zinc-blende GaAs [F-43m], Ta on Ga's site, charge +1, spin 1/2, about D2d symmetry, nucleus: Ta with 4 As at 2.50 Å, part of the defect and with the most spin
functional: DD-PBE0 on HSE06 geometries
remark: transition-metal guests' couplings missed their lab check; the orbital term is left out, and may be large; the isotropic part lacks core polarization
¹⁸¹Ta anisotropic hyperfine parameter b (A∥ = a + 2b): -49.5 MHz

monoclinic ZrO2 [P21/c], pair made of a Ga dopant on a Zr site and a Ta dopant on a Zr site, charge +1, spin 1/2, about C1 symmetry, nucleus: Ta with 7 O at 1.95 to 2.26 Å, part of the defect, 4.1 Å from the atom with the most spin
functional: DD-PBE0 on HSE06 geometries
remark: transition-metal guests' couplings missed their lab check; a lower, rearranged state exists; the isotropic part lacks core polarization
¹⁸¹Ta anisotropic hyperfine parameter b (A∥ = a + 2b): 0.26 MHz